At the r²SCAN level, Ag3F (P21/m, No. 11) shows a K_0 of 90 GPa.